crystal & case & theory & remark & result \\
\hline
rock salt AlN with Zn on 25% of the cation sites and Hf on 25% of the cation sites & stress-free, one quasi-random Al24Zn12Hf12N48 cell & r²SCAN+rVV10 & - & cell volume per cation 19.53 Å³ \\
rock salt AlN with La on 8.33% of the cation sites & stress-free, one quasi-random Al44La4N48 cell & r²SCAN+rVV10 & - & cell volume per cation 18.73 Å³ \\
zinc blende AlN with Lu on 33.3% of the cation sites & stress-free, one quasi-random Al32Lu16N48 cell & r²SCAN+rVV10 & - & cell volume per cation 24.41 Å³ \\
antipolar orthorhombic (Pbca) Hf0.5Zr0.5O2 with Sc on 12.5% of the cation sites and Ta on 12.5% of the cation sites & stress-free, one quasi-random Hf12Zr12Sc4Ta4O64 cell & r²SCAN+rVV10 & - & cell volume per cation 32.75 Å³ \\
lanthanum- and titanium-doped Pca2_1 Hf$_{0.5}$Zr$_{0.5}$O$_{2}$ with the two dopants on 6.25% and 3.12% of the cation sites respectively and 1.56% of the O sites vacant for charge compensation & zero pressure, single Zr$_{15}$Hf$_{14}$La$_{2}$TiO$_{63}$ SQS realization, uniform (no nucleation or domain walls) switching via Pbcm with through-plane O displacement past the cations & r²SCAN+rVV10 & - & volume per cation site (TS) 33.29 Å³; calculated E$_{gap}$ (at the transition state) 3.51 eV \\
layered hexagonal AlN alloyed with B (8.33% of the cation sublattice), flat layers imposed & fully relaxed Al$_{44}$B$_{4}$N$_{48}$ supercell, one special quasi-random structure & r²SCAN+rVV10 & - & cell volume per cation 19.03 Å³; lattice parameter ratio c/a 1.338 \\
monoclinic (P21/c) HfO2 & clamped to the polar phase's (111) plane at -2% biaxial strain, in its own lowest orientation & r²SCAN+rVV10 & the monoclinic phase is strongly distorted & cell volume per cation 34.14 Å³; mean in-plane stress (tensile positive) -3.7 GPa \\
Y/Ta co-substituted Pca2₁ HfO$_{2}$ (Y on 12.5% of cation sites, Ta on 12.5% of cation sites) & zero stress, single Hf$_{24}$Y$_{4}$Ta$_{4}$O$_{64}$ SQS, homogeneous polarization switching via the tetragonal phase & r²SCAN+rVV10 & - & volume per cation site (TS) 33.65 Å³; calculated E$_{gap}$ (at the transition state) 4.31 eV \\
antipolar Pbca phase of HfO$_{2}$ with La substituted on 6.25% of the cation sites and 1.56% of the O sites vacant for charge compensation & fully relaxed Hf$_{30}$La$_{2}$O$_{63}$ supercell, one special quasi-random structure & r²SCAN+rVV10 & - & cell volume per cation 33.56 Å³ \\
polar Pca2₁ phase of HfO$_{2}$ with 12.5 cat.% Pr and compensating vacancies on 3.12% of O sites & fully relaxed Hf$_{28}$Pr$_{4}$O$_{62}$ supercell, one special quasi-random structure & r²SCAN+rVV10 & the polar phase is strongly distorted & cell volume per cation 34.31 Å³; d$_{polar}$, anion average, referenced to fluorite sites 0.189 Å \\
orthorhombic Pca2₁ ZrO$_{2}$ & (001) epitaxial film, in-plane biaxial strain -3% & r²SCAN+rVV10 & - & cell volume per cation 32.57 Å³; d$_{polar}$, anion average, referenced to fluorite sites 0.315 Å; mean in-plane stress (tensile positive) -15.3 GPa \\
antipolar Pbca phase of Hf$_{0.5}$Zr$_{0.5}$O$_{2}$ with La substituted on 6.25% of the cation sites and 1.56% of the O sites vacant for charge compensation & in-plane lattice fixed to the polar phase's (111) plane at -2% biaxial strain, most stable orientation of this phase, one Hf$_{15}$Zr$_{15}$La$_{2}$O$_{63}$ special quasirandom structure & r²SCAN+rVV10 & - & cell volume per cation 33.15 Å³; mean in-plane stress (tensile positive) -8.2 GPa \\
polar Pca2₁ phase of Hf$_{0.5}$Zr$_{0.5}$O$_{2}$ with 6.25 cat.% Gd and compensating vacancies on 1.56% of O sites & (111) thin film, in-plane biaxial strain -3%, one Hf$_{15}$Zr$_{15}$Gd$_{2}$O$_{63}$ quasirandom supercell, homogeneous ferroelectric switching along the polar/spacer layer-exchange path & r²SCAN+rVV10 & 4f levels left out & volume per cation site (TS) 33.19 Å³; calculated E$_{gap}$ (at the transition state) 3.95 eV \\
layered hexagonal (held flat) GaN with La on 8.33% of the cation sites & clamped to the wurtzite phase's (0001) plane at -3% biaxial strain, one quasi-random Ga44La4N48 cell & r²SCAN+rVV10 & - & cell volume per cation 25.90 Å³; lattice parameter ratio c/a 1.912; mean in-plane stress (tensile positive) -11.4 GPa \\
polar Pca2₁ phase of ZrO$_{2}$ with 6.25 cat.% Yb and compensating vacancies on 1.56% of O sites & fully relaxed Zr$_{30}$Yb$_{2}$O$_{63}$ supercell, one special quasi-random structure & r²SCAN+rVV10 & - & cell volume per cation 34.17 Å³; d$_{polar}$, anion average, referenced to fluorite sites 0.270 Å \\
wurtzite GaN co-doped with Zn (8.33% of cation sites) and Ti (8.33% of cation sites) & zero external stress, single Ga$_{40}$Zn$_{4}$Ti$_{4}$N$_{48}$ SQS cell, lowest-lying free (unconstrained) switching path found, 48-f.u. cell & r²SCAN+rVV10 & - & volume per cation site (TS) 23.39 Å³; c/a at the transition state 1.632; calculated E$_{gap}$ (at the transition state) 1.92 eV \\
wurtzite GaN with Ca on 8.33% of the cation sites and Ge on 8.33% of the cation sites & stress-free, one quasi-random Ga40Ca4Ge4N48 cell & r²SCAN+rVV10 & - & cell volume per cation 23.47 Å³; lattice parameter ratio c/a 1.626; average internal parameter u 0.3773 \\
antipolar o-HfO$_{2}$ (Pbca) doped with 3.12 cat.% Sc and with F on 1.56% of the anion sites & fully relaxed Hf$_{31}$ScO$_{63}$F supercell, one special quasi-random structure & r²SCAN+rVV10 & - & cell volume per cation 32.89 Å³ \\
zinc blende Al0.83Sc0.17N with Y on 12.5% of the cation sites & stress-free, one quasi-random Al34Sc8Y6N48 cell & r²SCAN+rVV10 & - & cell volume per cation 23.65 Å³ \\
lanthanum-doped Al$_{0.75}$Sc$_{0.25}$N, rocksalt phase, doping level 2.08% of cation sites & fully relaxed Al$_{35}$Sc$_{12}$LaN$_{48}$ supercell, one special quasi-random structure & r²SCAN+rVV10 & - & cell volume per cation 18.64 Å³ \\
Mg-Si co-doped h-BN-like AlN (8.33% Mg, 8.33% Si of cation sites), constrained to be planar & fully relaxed Al$_{40}$Mg$_{4}$Si$_{4}$N$_{48}$ supercell, one special quasi-random structure & r²SCAN+rVV10 & - & cell volume per cation 19.46 Å³; lattice parameter ratio c/a 1.253 \\
wurtzite AlN co-doped with Zn (16.7% of cation sites) and Si (16.7% of cation sites) & (0001) film, +1% biaxial strain, one Al$_{32}$Zn$_{8}$Si$_{8}$N$_{48}$ SQS & r²SCAN+rVV10 & - & cell volume per cation 21.07 Å³; lattice parameter ratio c/a 1.588; average internal parameter u 0.3818; mean in-plane stress (tensile positive) 4.4 GPa \\
Zn-Zr co-doped h-BN-like GaN (8.33% Zn, 8.33% Zr of cation sites), constrained to be planar & fully relaxed Ga$_{40}$Zn$_{4}$Zr$_{4}$N$_{48}$ supercell, one special quasi-random structure & r²SCAN+rVV10 & - & cell volume per cation 22.88 Å³; lattice parameter ratio c/a 1.412 \\
La-doped wurtzite AlN with La on 16.7% of cation sites & zero external stress, single Al$_{40}$La$_{8}$N$_{48}$ SQS cell, lowest-lying free (unconstrained) switching path found, 48-f.u. cell & r²SCAN+rVV10 & - & volume per cation site (TS) 24.09 Å³; c/a at the transition state 1.618; calculated E$_{gap}$ (at the transition state) 2.62 eV \\